First-principles data

r²SCAN0 run on Ca3MgO4 (Cmmm) finished: net magnetic moment μ = 0.0 μB per atom